Calculated properties

Ga4AlP5 [Imm2], (100) slab, 7.8 Å thin film by r2SCAN+D3(BJ) => surface energy σ 1.10 J m⁻²
GeSiO4 [P21], (001) surface, 21.1 Å film by PBEsol => surface energy σ 1.58 J m⁻²
SnGeO4 [I41md], (110) slab, 4.7 Å thin film by PBE => surface energy σ 0.79 J m⁻²
HfZrSi4 [Amm2], (010) slab, 5.5 Å thin film by PET-OMAD-S (machine-learned potential) => surface energy σ 2.06 J m⁻²
W3Mo2 [Fmmm], (010) surface, 4.5 Å film by PBE => surface energy σ 2.93 J m⁻²
RuCo2 [P-3m1], (0001) surface, 18.7 Å film by vdW-DF-C09 (remark: doubtful: it includes the strain energy of another functional's geometry) => surface energy σ 3.00 J m⁻²
HfMoN2 [P-6m2], (11-20) slab, 6.0 Å thin film by PET-OMat-S (machine-learned potential) => surface energy σ 1.11 J m⁻²
HfTiN [Pmn21], (100) surface, 7.8 Å film by LDA (remark: doubtful: it includes the strain energy of another functional's geometry) => surface energy σ 3.01 J m⁻²
Li4NiPdAs4 [C2/m], (100) surface, 18.9 Å film by PET-OMat-S (machine-learned potential) => surface energy σ 0.25 J m⁻²
Pb4SSe2Te [C2/m], (100) slab, 21.3 Å thin film by PBE (remark: doubtful: it includes the strain energy of another functional's geometry) => surface energy σ 0.37 J m⁻²
NiZnGa4 [C2/m], (100) slab, 13.3 Å thin film by PBEsol => surface energy σ 0.94 J m⁻²
ZnTe [F-43m], (110) surface, 4.4 Å film by PBE+D3(BJ) (remark: doubtful: it includes the strain energy of another functional's geometry) => surface energy σ 0.39 J m⁻² [observed: surface energy 0.56 J/m² ((110) face, fracture energy, fracture experiments)]
InGaAsSb [P3m1], (11-20) surface, 6.4 Å film by PET-OMat-S (machine-learned potential) => surface energy σ 0.29 J m⁻²
hcp palladium [P63/mmc], (10-10) slab, 9.6 Å thin film by PET-OMat-S (machine-learned potential) => surface energy σ 1.28 J m⁻² [observed: Pd (fcc, Fm-3m): mean surface energy 2.1 J/m²]
L12 FePd3 [Pm-3m], (111) slab, 6.7 Å thin film by EAM (force field) => surface energy σ 1.56 J m⁻²
C3Si [R3m], (11-20) slab, 4.3 Å thin film by SevenNet-l3i5 (machine-learned potential) => surface energy σ 1.27 J m⁻²